- vapor-phase conversion of SiH2I2 and Al(CH3)3 into SiH2ICH3 and Al(CH3)2I by exchange of ligands: PBE0-D3(BJ)//ωB97X-D3(BJ) (remark: not checked against measurements) ΔH‡ (298 K, singlet path, vs. separated reactants) 54.0 kJ mol⁻¹
- gas-phase reaction BBr3 + H2O → BBr2(OH) + HBr: ωB97M-V//PBE0-D3(BJ) (remark: not checked against measurements; the barrier from the reactants' complex may be much higher) apparent enthalpy barrier of the single step at 298 K, relative to infinitely separated reactants 27.3 kJ mol⁻¹, single-step activation free energy from separated reactants at 298 K and 1 bar 69 kJ mol⁻¹, single-step activation free energy from separated reactants at 500 K and 1 bar 97 kJ mol⁻¹, single-step activation free energy from separated reactants at 700 K and 1 bar 126 kJ mol⁻¹